Calculated properties

## ThMg2C2 (P-3m1)
HSE06+D3 results
volume: 15.0 Å³/atom

## CsRh2PbBi (P4/nmm)
r²SCAN results
volume: 29.6 Å³/atom

## RuCu4Al7 (R-3m)
r²SCAN results
volume: 14.4 Å³/atom

## KCuZrS3 (Cmcm)
PBE results
volume: 22.1 Å³/atom